amorphous InGaZnO4, nearest metal to an H on metal at interstitial H (charge -1) / LAK ΔSCF on r²SCAN geometries (remark: not checked against measurements; a learned potential made the glass; without the cell's charged background, about 0.2 eV higher per unit of positive charge; some sites include a lasting rearrangement of the glass; most sites probably have a lower form) / min. ΔBE(Zn 2p) (30 Zn sites, vs. mean Zn BE of the defect-free film): -0.54 eV / Zn 2p core-level shift (CLS) from the mean Zn 2p BE of the defect-free film, maximum across the 30 sites that are Zn: 0.50 eV / Zn 2p core-level binding energy shift relative to the Zn average in the defect-free film, averaged over the 18 sites bonded to 3 O and 1 H: 0.00 eV / Zn 2p core-level binding energy shift relative to the Zn average in the defect-free film, averaged over the 12 sites bonded to 4 O and 1 H: -0.16 eV